{"compound": "GaAlAs2", "space_group": "P2/m, #10", "system": "neutral Al monovacancy, simulation box of 32 atoms", "method": "DFT (PBEsol)", "mean outward shift of the defect site's first shell of neighbours [Å]": -0.048, "largest shift of a host atom [Å]": 0.670}
{"compound": "ZrTi2", "space_group": "P6/mmm", "system": "(10-10) surface, 4.0 Å film", "method": "DFT (PBEsol)", "mean distance to the nearest neighbour [Å]": 2.669, "distance between the film's outermost nuclei [Å]": 2.516, "shortest distance between two atoms [Å]": 2.516}